When Al1 In1 O3 in #160 (-3.6% (11-20) biaxial strain, out-of-plane dimension fixed) is calculated with HLE17, the calculated smallest direct gap is 3.771 eV.

We ran r²SCAN+D3(BJ)-ATM on ordered Sr2AuAs0.5P0.5 in #10 (at the lattice parameters of Ba4Au2AsP) and found that its calculated bandgap is 0.69 eV.

When As1 Bi7 S12 in #6 is calculated with rVV10, the electron effective mass m* is 0.53 m₀.

We ran DFT-PBEsol on Cs1 F6 Rb1 W1 in #156 and found that its lowest zone-centre optic mode frequency (negative when imaginary) is 49.64 cm⁻¹.

When TiP-type ZrAs in P63/mmc (+3.6% shear strain between [11-20] and [0001]) is calculated with DFT-PBEsol, the electronic density of states near the Fermi level (within about 0.2 eV) is 0.302 states/eV per atom, the strain energy per atom is 9.737 meV/atom and the τ is 4.353 GPa.

When Be1 S2 Zn1 in #115 (at 3 GPa) is calculated with DFT-PBEsol (remark: without LO-TO splitting), the ω_max(Γ) is 589 cm⁻¹.

We ran DFT (r2SCAN) on Cd3 Mg1 O6 Zn2 in #156 and found that its a is 3.395 angstrom, its c-axis lattice parameter is 16.77 angstrom, its crystal density is 5.834 g/cm³ and its mean nearest-neighbor separation is 2.031 angstrom.

We ran DFT (r2SCAN) on Ac1 Cu1 O6 Te1 in #149 (shear strain of +3.6% between the [11-20] and [0001] directions) and found that its largest local spin magnetic moment μ_spin is 1.030 μ_B, its strain energy per atom is 3.423 meV/atom and its τ is 2.227 GPa.

When Ga4BP5 in I-4m2 is calculated with DFT (r2SCAN), the hole effective mass (harmonic mean over directions) is 0.240 m₀.

When Li3 Te2 in #164 is calculated with DFT-PBEsol, the average volume per atom is 22.5 Å³/atom.

When Cd5 Mg2 Se7 in #160 is calculated with hybrid DFT (HSE06), the crystal density is 4.887 g/cm³, the mean nearest-neighbor separation is 2.624 angstrom, the a is 4.309 angstrom, the c-axis lattice parameter is 73.76 angstrom and the mean bond length between the Se site and its 4 nearest neighbours is 2.638 angstrom.

We ran AM05+SOC on TaNbCrRu in P4mm and found that its electronic density of states near the Fermi level (within about 0.2 eV) is 0.445 states/eV per atom.